Simulation summary

## YMg4Cu in Cmmm
r2SCAN meta-GGA results
electrical resistivity at 300 K: 26.4 μΩ cm

## Sc6RhN4 in I4/mmm
GGA-PBEsol results
electrical resistivity at 300 K: 16.0 μΩ cm

## HfScN2 in I41/amd
r2SCAN meta-GGA results
electrical resistivity at 300 K: 11.2 μΩ cm

## Sn14Ga2Dy in F-43m
r2SCAN meta-GGA results
electrical resistivity at 300 K: 87.4 μΩ cm

## Sc2SiBSe in P-6m2
GGA-PBEsol results
electrical resistivity at 300 K: 18.0 μΩ cm

## pyrite CuS2
r2SCAN meta-GGA results
electrical resistivity at 300 K: 33.1 μΩ cm

## Ir8MgSc4Lu3 in P4/mmm
r2SCAN meta-GGA results
electrical resistivity at 300 K: 2.8 μΩ cm

## NiP2 in Pnnm
r2SCAN meta-GGA results
electrical resistivity at 300 K: 17.8 μΩ cm